When monoclinic ZnCdN4F4 (C2/m) is calculated with r²SCAN+D3(BJ), the formation energy referenced to the C2/m phases of ZnN2F2 and CdN2F2 is 7.563 meV/atom.